Task: estimate the GGA-PBEsol result for Cu1 In1 O1 Te1 [P4/nmm].
Answer: volume per atom 18 Å3/atom

Q: What does r²SCAN give for Hf1 N4 Ta4 [I4/m]?
A: The volume per atom is 12 Å3/atom.

Task: estimate the HSE result for Cs2SiF2Br2Cl2 [Fmmm].
Answer: volume per atom 32 Å3/atom

Task: estimate the SCAN result for chalcopyrite MgGeP2 ((001) in-plane biaxial strain of +2%).
Answer: volume per atom 22 Å3/atom

Task: estimate the GGA-PBEsol result for Al1 Cr4 Mo1 [F-43m].
Answer: volume per atom 12 Å3/atom

Q: What does GGA-PBEsol give for L12 Fe3Al?
A: The volume per atom is 12 Å3/atom.

Q: What does PET-MAD-S 1.6 (machine-learned potential) give for Al1 As1 Ga1 P1 [Pmm2] ((001) in-plane biaxial strain of -2%)?
A: The volume per atom is 21 Å3/atom.

Task: estimate the r²SCAN result for Ba2 Hf3 O9 Sr1 [P4/mmm] (at a pressure of 4.5 GPa).
Answer: volume per atom 14 Å3/atom